Calculated properties

- Ca2Cu8SbAs3 [Amm2]: PET-OMat-S (machine-learned potential) ΔEf -0.32 eV/atom
- Cs3KAg2SbAs [Pm]: optB86b-vdW ΔEf -0.43 eV/atom
- Sc4TeSe [Cmcm]: r2SCAN+SOC (remark: doubtful: it includes the strain energy of another functional's geometry) ΔEf -0.96 eV/atom
- La3YAu4Ge4 [C2/m]: r2SCAN meta-GGA ΔEf -0.96 eV/atom